Calculated properties

crystal & space group & case & functional & remark & result \\
\hline
W$_3$Mo$_4$Co & Im$\bar{3}$m & - & DFT-r2SCAN & - & mass density 13.48 g/cm3; E$_{hull}$ (compound itself excluded from the hull) 98 meV per atom; cohesive energy 6.30 eV per atom; Fermi-level density of states 0.59 per eV per atom \\
ordered In$_{0.5}$Ga$_{2.5}$N$_2$ & C2/m & - & DFT-r2SCAN & - & cell volume per atom 13.8 Å³/atom \\
PtAl4Ge5 & Cmcm & - & DFT-r2SCAN & - & formation energy from the elements -0.28 eV per atom \\
CrRh$_3$O$_6$ & P2/c & - & r2SCAN+U & - & maximum magnetic moment on an individual atom 2.43 μB; magnetic polarization J 0.00 T; FM stabilisation energy against the most favourable competing order -17 meV per magnetic atom \\
FeIn2VO6 & Pca21 & - & r2SCAN+U & - & G 75 GPa; modulus of elasticity in tension 198 GPa \\
stoiberite (Cu$_5$V$_2$O$_{10}$) & - & - & r2SCAN+U & - & G 38 GPa; modulus of elasticity in tension 91 GPa \\
ReFePt$_2$ & I4/mmm & - & DFT-r2SCAN & - & incompressibility 272 GPa \\
Li2MgTi3Sb2Te3 & P63mc & double counting: fixed, bands: r2scan, kelvin: 600 & r2SCAN+DMFT at 600 K with a fixed double counting & - & share of the density of states projected onto magnetic ions at the poorer gap edge in dynamical mean-field theory (0 if there is no gap or a wide band sets it) 0.00 % \\
PbZnO$_2$(OH)$_2$ & P2$_1$/c & - & r2SCAN+rVV10 & - & incompressibility 136 GPa \\
Fe$_2$O(AsO$_4$) & P2/c & - & r2SCAN+U & - & mass density 4.58 g/cm3; E$_{hull}$ (compound itself excluded from the hull) 33 meV per atom \\
ordered Ba$_{1.5}$Sr$_{0.5}$CuSe$_2$ & P2$_1$ & - & DFT-r2SCAN & - & cell volume per atom 30.5 Å³/atom \\
NbFe$_2$Rh$_3$ & C2/m & - & DFT-r2SCAN & - & cell volume per atom 14.0 Å³/atom \\
orthorhombic beryllium silicon nitride (320) surface & Pna2$_1$ & - & DFT-r2SCAN & may be polar & surface energy 2.67 J/m^2 \\
PrZrCl$_7$ & P4$_2$/mmc & - & r2SCAN+rVV10 & - & formation energy from the elements -2.29 eV per atom \\
Ac$_4$Mn$_3$AlSi$_4$B$_{12}$ & C222 & - & DFT-r2SCAN & - & mass density 6.49 g/cm3; E$_{hull}$ (compound itself excluded from the hull) 44 meV per atom; cohesive energy 5.55 eV per atom; Fermi-level density of states 0.27 per eV per atom \\
Li$_2$ZnS$_2$ & P$\bar{4}$m2 & non-spin-polarized & DFT-r2SCAN & - & formation energy from the elements -1.20 eV per atom \\